Computed values

When cubic perovskite TlNiF3 (Pm-3m) is calculated with TM (remark: not the ground state), the cell volume per atom is 13.5 Å^3/atom. When InGa2B2Sb5 (R3m) is calculated with MACE-MPA-0 (machine-learned potential), the cell volume per atom is 26.1 Å^3/atom.